{"formula": "Pd3Co7", "sg": "C2/m", "xc": "HSE03", "density of states within about 0.2 eV of the Fermi level [states/eV per atom]": 0.349, "spin polarisation near the Fermi level [%]": -38.21, "largest spin moment on one atom [μB]": 2.263}
{"formula": "W2TaSe6", "sg": "Cm", "case": "in the W2VSe6 lattice", "xc": "optB88-vdW", "density of states within about 0.2 eV of the Fermi level [states/eV per atom]": 0.393}